Within ωB97M-V/SMD//B3LYP-D4, the aqueous-phase attack of the OH⁻ ion that cleaves the Si–N bond of Si(NH$_{2}$)$_{3}$-NH$_{2}$ (a cluster representing silicon nitride) (2 further explicit waters, etchant at 1 mol/L, associative path) (remark: this method missed its lab check) is found to have an E$_{el}$(reactant complex) − E$_{el}$(separated reactants) of -33.0 kJ/mol, a ΔE$_{el}$(separated reactants → TS1, Si–O formation + H transfer) of 8.7 kJ/mol, an electronic energy of the first intermediate (adduct) relative to the separated reactants of -31.7 kJ/mol, an electronic energy ΔE of the second TS (transfer of H) measured from the separated reactants of -24.7 kJ/mol, an INT2 (adduct) electronic energy relative to infinitely separated reactants of -47.0 kJ/mol and a ΔE(TS3, Si–N cleavage) relative to isolated reactants of -29.1 kJ/mol.
Si–C bond cleavage by aqueous NH$_{2}$O⁻ in the low-k organosilicate cluster model Si(OSiH$_{3}$)$_{2}$(OH)-CH$_{3}$ (3 further explicit waters, etchant at 1 mol/L, associative path) was studied in ωB97M-V/SMD//B3LYP-D4 (remark: this method missed its lab check), where its E$_{el}$(reactant complex) − E$_{el}$(separated reactants) equals -85.5 kJ/mol, its electronic energy of the first transition state relative to the separated reactants (2 Si-O bonds form and H transfer) equals 26.8 kJ/mol, its E$_{elec}$ rel. to isolated reactants (INT, adduct) equals -23.6 kJ/mol, its electronic energy of TS2 (Si-C bond cleavage and H transfer) relative to the separated reactants equals 52.5 kJ/mol and its relative electronic energy of the product complex (separated reactants set to zero) equals -154.9 kJ/mol.
Within ωB97M-V/SMD//B3LYP-D4, the aqueous cleavage of the Si-C bond of Si(OH)2-CH2 in the ring Si(OH)2CH2(SiH2CH2) (a cluster model of SiC or SiCO) by water (3 further explicit waters, in pure water, direct path with no adduct) (remark: this method missed its lab check) is found to have an E$_{el}$(reactant complex) − E$_{el}$(separated reactants) of -35.1 kJ/mol, a ΔE$_{el}$ of the TS relative to the separated reactants, concerted Si-O formation, Si-C breaking and 4 H transfers of 66.3 kJ/mol and a relative electronic energy of the product complex (separated reactants set to zero) of -203.6 kJ/mol.
the aqueous oxidation of the Si-H bond of Si(OH)-H on an edge of a ten-atom cage cut from silicon and capped with H, as on a (100) face (a cluster model of silicon) by ClO⁻ (3 further explicit waters, etchant at 1 mol/L, multistep oxidation) was studied in ωB97M-V/SMD//B3LYP-D4 (remark: this method missed its lab check), where its E$_{el}$(reactant complex) − E$_{el}$(separated reactants) equals -54.4 kJ/mol, its electronic energy of the Si–O bond-forming first transition state with respect to the separated reactants equals -47.8 kJ/mol, its E$_{elec}$ rel. to isolated reactants (INT, adduct) equals -54.0 kJ/mol, its electronic energy of the second transition state relative to the separated reactants (H-O forms, Si-H breaks and O-Cl breaks) equals 4.9 kJ/mol and its relative electronic energy of the product complex (separated reactants set to zero) equals -485.6 kJ/mol.